Simulation summary

According to LAK on r²SCAN geometries, an O atom (bonded to 1 In, 1 Ga and 1 Zn; to 1 In, 1 Ga and 2 Zn without the defect; 2.84 Å from the defect) at an O vacancy (charge +2; the missing O was bonded to 1 Ga and 2 Zn; nearest metals Ga at 2.0 Å, Ga at 3.0 Å, Zn at 3.0 Å, Zn at 3.0 Å and Ga at 3.1 Å) in melt-quenched amorphous InGaZnO4 (quench rate 270 K/ps) (remark: such values missed their lab check; a learned potential made the glass; includes a lasting rearrangement of the glass) has a C_Q(¹⁷O) of 4.38 MHz.
According to transition-state theory on ωB97M-V//r²SCAN+rVV10, the reaction O-H* + SiPh(OMe)3 → O-SiPh(OMe)2* + MeOH (SiPh(OMe)3 = trimethoxy(phenyl)silane) on methylated a-SiO2 (SiOCH model) with 2.8 Si-CH3 and 1.4 OH per nm² (supercell area 1.45 nm², p_gas = 10 Pa) (remark: not checked against measurements; one patch of a glass that a learned potential made; the slab may have a lower form) has an Ea,des of the gaseous product at 250 °C (Arrhenius) of 0.34 eV and a base-10 logarithm of the product desorption rate constant in s⁻¹ at 250 °C of 12.1.